Calculated properties

Formula, Space group, Case, Theory, Result
Pd, Fm-3m, "Hf substituting for Pd, 1 in 27", DFT-HSE06, density of states within about 0.4 eV of the Fermi level 1.138 states/eV per atom
D019 MoCo3, P63/mmc, "W substituting for Mo, 1 in 6", SevenNet-0 (machine-learned potential), substitution energy -0.23 eV